Calculated properties

* NbMoSn2S8 (Pmm2), +2.25% biaxial strain in the (010) plane: SCAN electronic density of states near the Fermi level (within about 0.4 eV) 0.376 states/eV per atom
* nickel gold oxide NiAu2O4 (I41/a), +0.5% (001) biaxial strain: DFT-PBE (remark: doubtful) electronic density of states near the Fermi level (within about 0.4 eV) 0.427 states/eV per atom
* ruthenium vanadium oxide RuVO4 (P-421m): DFT-PBE electronic density of states near the Fermi level (within about 0.4 eV) 0.461 states/eV per atom
* molybdenum niobium nitride MoNbN2 (P321): DFT (r2SCAN) electronic density of states near the Fermi level (within about 0.4 eV) 0.496 states/eV per atom